RhV₃Hf₂ (R3̄m), +1% biaxial strain in the (0001) plane | r2SCAN+SOC | volume: 16 Å³ per atom
Al₂GaB₂Sb₅ (R3m) | MACE-MPA-0 (machine-learned potential) | energy of formation: 0.2 eV per atom
Ag₅SbSe₄ (C2/m) | SOGGA | volume: 21 Å³ per atom
RuGe (P63/mmc), started as wurtzite | RPA@r2SCAN | energy of formation: 0.3 eV per atom